Calculated properties

## Gd2CaTe4 (P2/m, No. 10)
r2SCAN+rVV10 results
Gd 5d orbital occupancy per atom: 1.9
Gd 4f orbital occupancy per atom: 7.1
centre of gravity of the occupied Gd 4f states with respect to the top of the valence band: -5.21 eV
Te 5s orbital occupancy per atom: 1.7
centre of gravity of the occupied Te 5s states with respect to the top of the valence band: -10.36 eV
Te 5p orbital occupancy per atom: 4.8